## wurtzite GaN (space group P6$_{3}$mc), V$_\text{Ga}$-O$_\text{N}$ pair, net magnetization 2 μB (q = 0), 1 μB (q = -1)
r2SCAN meta-GGA results
remark: the spin is unsure; such barriers missed their lab check, and real ones can be far lower
non-radiative electron-capture barrier by Marcus theory, starting from charge state 0: 0.71 eV
classical barrier for hole capture at charge state -1 (configuration-coordinate diagram): 0.31 eV
Marcus-theory energy barrier to hole capture, initial charge -1: 0.26 eV

## cubic GaAs, Cl$_\text{As}$, net magnetization 1 μB (q = +1), 0 μB (q = 0)
HSE06 hybrid DFT results
remark: one charge is never the lowest (negative U); one vibration describes it poorly; from an extrapolated curve; such barriers missed their lab check, and real ones can be far lower
non-radiative electron-capture barrier by Marcus theory, starting from charge state +1: 0.06 eV
classical barrier for hole capture at charge state 0 (configuration-coordinate diagram): 0.04 eV
Marcus-theory energy barrier to hole capture, initial charge 0: 0.00 eV

## diamond cubic Si (space group Fd-3m), Ga on Si's site next to In on Si's site, net spin 0 μB at charge 0 and 1 μB at charge -1
HISS results
remark: such barriers missed their lab check, and real ones can be far lower
non-radiative electron-capture barrier by Marcus theory, starting from charge state 0: 0.11 eV
Marcus-theory energy barrier to hole capture, initial charge -1: 0.26 eV

## cubic GaP, P$_\text{i}$, total magnetic moment 0 μB for q = +1 and 1 μB for q = 0, metastable configuration at q = 0
HSE06 hybrid DFT results
remark: the carrier changes its orbital on the way; such barriers missed their lab check, and real ones can be far lower
Marcus-theory energy barrier to hole capture, initial charge 0: 0.80 eV

## cubic C (space group Fd$\bar{3}$m), H$_\text{i}$-Sn$_\text{C}$ pair, net magnetization 0 μB (q = +1), 1 μB (q = 0)
HISS results
remark: the pair isn't bound at some charges; other motions may carry the capture; the carrier moves to other atoms on the way, and a lower barrier may exist; one vibration describes it poorly; such barriers missed their lab check, and real ones can be far lower
non-radiative electron-capture barrier by Marcus theory, starting from charge state +1: 0.49 eV

## alpha-Al$_{2}$O$_{3}$ (space group R$\bar{3}$c), As$_\text{Al}$, net magnetization 0 μB (q = +2), 1 μB (q = +1)
HSE06 hybrid DFT results
remark: one charge is never the lowest (negative U); such barriers missed their lab check, and real ones can be far lower
non-radiative electron-capture barrier by Marcus theory, starting from charge state +2: 0.54 eV
classical barrier for hole capture at charge state +1 (configuration-coordinate diagram): 0.76 eV
Marcus-theory energy barrier to hole capture, initial charge +1: 0.49 eV

## 4H-SiC (space group P6$_{3}$mc), N$_\text{i}$-N$_\text{C}$ pair, at the k site of the C sublattice, magnetization 1 μB (charge state +1) and 0 μB (charge state 0), metastable geometry in charge state 0
DD-r2SCAN results
remark: it has rearranged away from the named sites; the carrier changes its orbital on the way; such barriers missed their lab check, and real ones can be far lower
Marcus-theory energy barrier to hole capture, initial charge 0: 0.08 eV

## monoclinic Ga$_{2}$O$_{3}$, P$_\text{O}$, O site in a shell of 3 Ga, mean radius 1.87 Å, charge states +2 and +1 with net moments of 1 μB and 0 μB respectively, the +2 state being metastable
HSE06 hybrid DFT results
remark: one charge is never the lowest (negative U); the host also self-traps holes; such barriers missed their lab check, and real ones can be far lower
Marcus-theory energy barrier to hole capture, initial charge +1: 0.00 eV

## InGaZnO4 (space group P2/m), Zn on Ga's site next to a vacancy of Ga, with its cations ordered, net spin 0 μB at charge -2 and 1 μB at charge -3, in a metastable form at charge -2
HSE06 hybrid DFT results
remark: one charge is never the lowest (negative U); may be a broken-symmetry spin state; the pair isn't bound at some charges; the carrier changes its orbital on the way; such barriers missed their lab check, and real ones can be far lower
Marcus-theory energy barrier to hole capture, initial charge -3: 0.07 eV

## c-In$_{2}$O$_{3}$, V$_\text{In}$-F$_\text{O}$ pair, In site, CN = 6 (O), d$_{avg}$ = 2.19 Å, M = 1 μB (q = -1), 0 μB (q = -2)
r2SCAN meta-GGA results
remark: one charge is never the lowest (negative U); the host also self-traps holes; such barriers missed their lab check, and real ones can be far lower
Marcus-theory energy barrier to hole capture, initial charge -2: 0.04 eV

## monoclinic HfO$_{2}$ (space group P2$_{1}$/c), V$_\text{O}$-N$_\text{O}$ pair, at O sites with 3 Hf neighbors (average 2.08 Å) and 3 Hf neighbors (average 2.08 Å), spin moment 0 μB in the +3 charge state and 1 μB in the +2 charge state, with the +2 charge state in a metastable structure
r2SCAN meta-GGA results
remark: one charge is never the lowest (negative U); such barriers missed their lab check, and real ones can be far lower
non-radiative electron-capture barrier by Marcus theory, starting from charge state +3: 0.06 eV

## α-quartz SiO2 (space group P3221), C on O's site next to a vacancy of O, net spin 2 μB at charge 0 and 1 μB at charge -1
HISS results
remark: the spin is unsure; such barriers missed their lab check, and real ones can be far lower
non-radiative electron-capture barrier by Marcus theory, starting from charge state 0: 1.30 eV

## HfZrO$_{4}$ (hafnium zirconium oxide) (space group Pc), V$_\text{O}$-Mg$_\text{Hf}$ pair, on the O sublattice with 2 Hf and 1 Zr neighbours, average bond length 2.11 Å, total magnetization 0 μB for q = 0 and 1 μB for q = -1
DD-r2SCAN results
remark: such barriers missed their lab check, and real ones can be far lower
non-radiative electron-capture barrier by Marcus theory, starting from charge state 0: 0.03 eV

## β-Si$_{3}$N$_{4}$ (space group P6$_{3}$/m), H$_\text{i}$-O$_\text{N}$ pair, N site, CN = 3 (Si), d$_{avg}$ = 1.73 Å, M = 0 μB (q = +2), 1 μB (q = +1)
DD-r2SCAN results
remark: one charge is never the lowest (negative U); the pair isn't bound at some charges; the carrier changes its orbital on the way; other motions may carry the capture; such barriers missed their lab check, and real ones can be far lower
non-radiative electron-capture barrier by Marcus theory, starting from charge state +2: 0.03 eV

## wurtzite AlN (space group P6$_{3}$mc), P$_\text{N}$, net magnetization 1 μB (q = +1), 0 μB (q = 0)
HISS results
remark: such barriers missed their lab check, and real ones can be far lower
Marcus-theory energy barrier to hole capture, initial charge 0: 0.05 eV

## rutile SnO2 (space group P42/mnm), S on O's site, net spin 0 μB at charge +6 and 1 μB at charge +5, in a metastable form at charge +5
HSE06 hybrid DFT results
remark: it has rearranged away from the named sites; one charge is never the lowest (negative U); the same atoms are lower as another defect; an unsure charge correction; one vibration describes it poorly; from an extrapolated curve; such barriers missed their lab check, and real ones can be far lower
non-radiative electron-capture barrier by Marcus theory, starting from charge state +6: 0.22 eV
Marcus-theory energy barrier to hole capture, initial charge +5: 0.05 eV